Calculated properties

NiPo(10-10) surface (P6_3/mmc) (10.8 Å film) was studied in HSE12s, where its electronic density of states near the Fermi level (within about 0.2 eV) equals 0.452 states/eV per atom.
Within SevenNet-l3i5 (machine-learned potential), AlSiO3 (P-31m) is found to have a K0 of 120 GPa.
Within MACE-MPA-0 (machine-learned potential), Pb4CdS5 (Immm) is found to have a formation enthalpy of -0.52 eV atom⁻¹.
Within HISS, Ti2Nb2CN3(110) surface (P4/mmm) (10.8 Å film) is found to have an electronic density of states near the Fermi level (within about 0.2 eV) of 0.300 states/eV per atom.